Calculated properties

Formula; Method; Remark; Topmost occupied level with respect to the bulk VBM [eV]; Lowest unoccupied state energy referenced to the bulk conduction-band minimum [eV]
Σ67 (337)[1-10] symmetric tilt grain boundary in diamond-cubic Si; GGA-PBEsol; "from thin grains and few k-points, so it can be tenths of an eV off; a lower structure may exist; may depend on the cell's size"; -0.16; 0.04